{"compound": "TiMo2CrC4", "space_group": "Pmm2", "method": "DFT-PBEsol", "volume [Å³/atom]": 9.7}
{"compound": "MnPt5As", "space_group": "P4/mmm, tetragonal", "method": "DFT-PBEsol", "volume [Å³/atom]": 15.5}
{"compound": "BeZn3S4", "space_group": "Fmm2, orthorhombic", "method": "MACE-MPA-0 (machine-learned potential)", "volume [Å³/atom]": 18.6}
{"compound": "TiBiO4", "space_group": "Cmcm", "method": "SevenNet-0 (machine-learned potential)", "volume [Å³/atom]": 13.6}
{"compound": "HfTaNb4B8", "space_group": "C2/m, monoclinic", "method": "PET-OMat-S (machine-learned potential)", "volume [Å³/atom]": 10.7}
{"compound": "YCu4Al2", "space_group": "I4/mmm", "method": "DFT-r2SCAN", "volume [Å³/atom]": 14.7}
{"compound": "SrRhCoSn2", "space_group": "P4/nmm, tetragonal", "method": "DFT-r2SCAN", "volume [Å³/atom]": 21.1}
{"compound": "Li2SiF6", "space_group": "P321", "method": "DFT-r2SCAN", "volume [Å³/atom]": 9.6}
{"compound": "Ag3CuAl3", "space_group": "I4mm, tetragonal", "method": "r2SCAN+rVV10", "volume [Å³/atom]": 15.3}
{"compound": "MnFe3Co3", "space_group": "Fmm2, orthorhombic", "method": "MEAM (force field)", "volume [Å³/atom]": 11.5}
{"compound": "Sc5Co2", "space_group": "C2/c", "method": "DFT-PBEsol", "volume [Å³/atom]": 19.0}
{"compound": "LaRh2NiGa4", "space_group": "R-3m, rhombohedral", "method": "DFT-PBEsol", "volume [Å³/atom]": 16.6}